Calculated properties

Formula & Space group & Method & Remark & Formation energy [eV/atom] \\
\hline
Bi$_{6}$S$_{4}$Se$_{2}$Te$_{3}$ & Cm & r²SCAN+D3(BJ) & doubtful: it includes the strain energy of another functional's geometry & -0.39 \\
VCu$_{3}$ & Pm$\bar{3}$m & MACE-MPA-0 (machine-learned potential) & - & 0.23 \\
BaAuCdGe$_{2}$ & I$\bar{4}$m2 & HSE & doubtful: it includes the strain energy of another functional's geometry & -0.45 \\
VSn$_{4}$S$_{8}$Se$_{2}$ & P3m1 & rev-vdW-DF2 & - & -0.53 \\